Calculated properties

Cu_Rh at the Σ5 (310)[001] STGB of CsCl-type RhAl (one segregated atom for every 0.84 nm² of boundary) was studied in r2SCAN meta-GGA (remark: not checked against measurements), where its segregation energy from a substitutional site in bulk RhAl (negative if bound) (most stable site) equals -1.08 eV.